Calculated properties

HSE06 predicts that C6H12N2O5 (C2/c) has a calculated Eg (direct) of 7.32 eV and a bandgap calculated with spin–orbit coupling (SOC) of 7.20 eV.